compound, system, theory, remark, "total segregation energy divided by the number of antisite atoms (from substitutional sites in bulk MoSi2, negative if bound) [eV]"
Si substituting for Mo at the asymmetric 60° grain boundary (-9 3 4)/(-5 -1 20) in C11b MoSi2, "minimum-energy configuration among those tested, 6.63 antisite atoms/nm²", PBEsol, not checked against measurements; a lower structure may exist, -2.67